r2SCAN+rVV10 gives Bi2Se3(0001) on top of tetragonal BaTiO3(110) a work of separation of 0.299 J/m², a shortest distance across of 2.73 Å and an interface dipole of 0.0363 eV.

r2SCAN+rVV10 predicts that Im-3m Mo(110) on I41/amd HfSiO4(110) (remark: this method failed a lab check: work of separation) has a work of separation of 1.68 J/m².

r2SCAN+rVV10 gives Pnma Na2S5(110) on Fd-3m Ge(110) a work of separation of 0.855 J/m², a shortest distance across of 2.30 Å and an interface dipole of -1.05 eV.

r2SCAN+rVV10 predicts that CaMg2Bi2(0001) on top of InP(110) has a work of separation of 0.855 J/m², a shortest distance across of 2.49 Å and an interface dipole of -0.974 eV.